Calculations on RuGe₂ [C2/m] (under an applied pressure of 5 GPa) with r2SCAN+SOC yield a theoretical energy band gap of 0.00 eV.
Calculations on NbRuIrCo [Pmmm] (under an applied pressure of 3 GPa) with HISS yield a theoretical energy band gap of 0.00 eV.
In the lab, HfO2 (phase not stated) shows a band gap of 6.0 eV (gate oxide). Calculations on t-HfO₂ (under an applied pressure of 5 GPa) with N12-SX yield a theoretical energy band gap of 6.64 eV.
With TPSSh, we obtain for ScHf₂NbO₈ [I-4] a theoretical energy band gap of 4.35 eV.
With HSEsol+SOC, we obtain for TiW₂C₂ [Immm] (using the TiNb₂C₂ cell parameters) a theoretical energy band gap of 0.00 eV.
With evGW0@r2SCAN, we obtain for Sc8S5O7 [C2] a theoretical energy band gap of 3.71 eV.
With DD-RSH-CAM+SOC, we obtain for Tl₄AgBr₃I₂ [C2/m] (using the Tl₄InBr₃I₂ cell parameters) a theoretical energy band gap of 3.43 eV.
With PBE0, we obtain for pyrite-type SiN₂ ((001) biaxial strain, ε = -2.4%) a theoretical energy band gap of 7.72 eV.
With optPBE-vdW, we obtain for Al₂PAs [P-4m2] (uniaxially strained by +1.2% along [001]) a theoretical energy band gap of 1.35 eV.
With r2SCAN+rVV10, we obtain for HfTi₂WN₄ [Pmm2] a theoretical energy band gap of 0.00 eV.
Calculations on InGaB₂P₄ [Amm2] with HSE yield a theoretical energy band gap of 0.75 eV.
With HSE, we obtain for B₆P₂AsSb₃ [P3m1] ((10-10) plane strained biaxially by -2.4%, remaining dimensions unchanged) a theoretical energy band gap of 0.29 eV.